Calculated properties

* an isolated pair of neutral N and Fe atoms, lowest electronic state found, relative to the separate atoms: scalar-relativistic CCSD(T) (remark: not checked against measurements) interaction energy ΔE_int at 0.125 Å 8954.9 eV, interaction energy ΔE_int at 0.15 Å 6510.3 eV, interaction energy ΔE_int at 0.2 Å 3713.7 eV, interaction energy ΔE_int at 0.25 Å 2286.8 eV, interaction energy ΔE_int at 0.3 Å 1504.0 eV, interaction energy ΔE_int at 0.35 Å 1043.3 eV
* titanium-doped ZrO₂ in the polar Pca2_1 phase, Ti on 9.38% of cation sites, stress-free, one quasi-random Zr29Ti3O64 cell, uniform polarization reversal with oxygen crossing the cation planes, through Pbcm: r2SCAN+rVV10 (remark: this method missed its lab check; real films switch at far lower fields) ideal coercive field from the steepest point of the switching energy profile, forward 12.0 MV/cm, backward intrinsic coercive field (maximum-slope estimate from the switching path) 12.1 MV/cm
* alpha-Al2O3 (R-3c), F on O's site next to a vacancy of Al, charge -2, atom: Al with 5 O at 1.84 to 1.93 Å and 1 F at 2.09 Å, 2.1 Å from the defect: r2SCAN ΔSCF (remark: such values missed their lab check, which had only other elements) Al 2p BE shift vs. pristine crystal -0.73 eV, initial-state Al 2p binding-energy shift with respect to the pristine crystal -0.80 eV, screening contribution to the Al 2p binding-energy shift with respect to the pristine crystal 0.07 eV
* the gas-phase dissociation B(OiPr)2 → B(OiPr) + OiPr: CCSD(T)//ωB97X-D3(BJ) (remark: not checked against measurements) D_0 3.66 eV
* Ti substituting for one Mo atom at a depth of 1.2 Å in Si-terminated hexagonal MoSi₂(10-11): BEEF-vdW on rescaled rev-vdW-DF2 geometries (remark: the same calculation in rev-vdW-DF2 missed its lab check on pure metals) energy to replace one molybdenum atom with titanium using the elemental solids as reservoirs -0.16 eV, energy of segregation from the corresponding site 4.6 Å deep to this site (negative if favorable) 0.09 eV
* gas-phase reaction SiBrCl3 → SiBrCl2 + Cl: ωB97M-V//PBE0-D3(BJ) (remark: not checked against measurements) heat of reaction, ΔH, at 298 K 456.1 kJ/mol
* HfO₂/SiO₂/Si₀.₅Ge₀.₅(001) (channel strained to Si), model's 13 Si atoms bonded to four O in the amorphous SiO2 on the channel's upper face in a stack: PBEsol on HSE06 geometries (remark: atoms' shifts narrowly missed their lab check; one small model of the interface; the alloy is an ordered stand-in; the frozen core made Si's shifts 12% too large in test molecules; includes this model's interface dipole) site-averaged Si 2p XPS binding energy shift from the mean peak position inside the Si₀.₅Ge₀.₅ (initial-state approximation) 1.27 eV, minimum initial-state Si 2p core-level shift relative to the mean line inside the Si₀.₅Ge₀.₅ 0.83 eV, Si 2p core-level BE shift (initial state, highest value, relative to the mean inside the Si₀.₅Ge₀.₅) 1.70 eV
* amorphous indium gallium zinc oxide with an atomic ratio of In:Ga:Zn = 1:3:2, O atom (neighbours Ga at 1.93 Å (which has 4 O), Ga at 1.96 Å (3 O), Ga at 2.01 Å (4 O), In at 2.41 Å (5 O); 2.36 Å from the defect) at an O vacancy (charge 0; the missing O was bonded to 3 Ga; nearest metals Ga at 1.4 Å, Ga at 1.7 Å, Ga at 2.1 Å, Ga at 3.5 Å and Ga at 3.5 Å): r2SCAN with half a core hole (remark: such values missed their lab check; a learned potential made the glass) O K-edge XANES onset shift (same atom, with defect minus without) -0.14 eV, O K-edge absorption centroid shift relative to the same atom without the defect -0.49 eV
* β-Ga₂O₃, nearest-neighbor F_{O}–v_{Ga} pair, charge 0, spin 1, on the Ga site with 4 O at a mean 1.84 Å and the O site with 3 Ga at a mean 1.91 Å, about C1 symmetry, nucleus: Ga with 6 O at 1.89 to 2.03 Å, part of the defect, 3.69 Å from the atom with the most spin: HSE06 hybrid DFT (remark: the isotropic part lacks core polarization) ⁶⁹Ga principal hyperfine coupling constant (smallest in magnitude) -42.8 MHz, gallium-69 hyperfine parameter along the principal axis of second-strongest coupling -43.7 MHz, principal value of A(⁶⁹Ga) with the greatest magnitude -46.8 MHz
* gas-phase reaction AlF3(NCMe) → AlF3 + MeCN, NCMe: acetonitrile: PBE0-D3(BJ) Al-N bond length to the leaving ligand in the reactant 1.975 Å, overall Wiberg-Mayer bond order between the leaving ligand and the rest of the complex 0.42, relaxed force constant of the bond that breaks 137 N/m, net charge on the dissociating ligand in the undissociated reactant from Bader analysis 0.04 e, electronic bond dissociation energy without fragment relaxation 168 kJ/mol
* wurtzite GaN with Zn on 8.33% of the cation sites and O on 8.33% of the anion sites, stress-free, one quasi-random Ga44Zn4N44O4 cell: DFT-LDA (remark: not checked against measurements) open-circuit longitudinal sound velocity along the c axis 7.97 km s⁻¹
* intermediate formed during Si–O scission of Si(OSiH₃)(OH)₂-OSiH₃ (SiO₂ model cluster) by H₂PO₄⁻ in water, 3 further explicit waters, etchant at 1 mol/L, associative path; at this point: adduct: B3LYP-D4/C-PCM distance between the central Si and the leaving O 1.669 Å